Calculated properties

AuCoSe2 (P63/mmc) | r2SCAN | N(E) within ~0.2 eV of EF 0.090 states/eV per atom
MoCo (Pmma) | r2SCAN | atomic volume 12.7 A^3/atom
Rb2NaLiTe2 (P-4m2), cell parameters taken from Cs2NaLiTe2 | HSE06 | computed electronic band gap 2.78 eV
Ir4P4Te3S (R3), +1.5% biaxial strain in the (0001) plane | HSE06 (remark: without LO-TO splitting) | top zone-centre optical mode 407 cm-1
MgCdSe2 (P-4m2) | PET-MAD-S 1.6 (machine-learned potential) | atomic volume 27.5 A^3/atom
NaAsH2 (Cm) | PBEsol | average Na-site bond length (5 nearest neighbors) 2.699 angstrom
CuAl (Pm-3m), (001) biaxial strain, ε = +0.8% | BEEF-vdW | N(E) within ~0.2 eV of EF 0.332 states/eV per atom | mean magnitude of the group velocity on the Fermi surface 9.004 10⁵ m/s
chalcopyrite CuInS2, (001) biaxial strain, ε = -1.5% | r2SCAN | energy difference ΔE with respect to the unstrained lattice 2.235 meV/atom | average in-plane normal stress (+ tensile, − compressive) -1.138 GPa
Sr3Lu2Ag2O5Se2 (I4/mmm) | TASK | computed electronic band gap 2.32 eV
In5N2As3 (Imm2) | PBEsol (remark: without LO-TO splitting) | top zone-centre optical mode 524 cm-1
Pd3TeSe5 (P3m1), cell parameters taken from Pt3TeSe5 | r²SCAN+D3(BJ) (remark: without LO-TO splitting) | top zone-centre optical mode 227 cm-1
La2Zn2AsSbO2 (P4mm) | PBEsol (remark: without LO-TO splitting) | top zone-centre optical mode 406 cm-1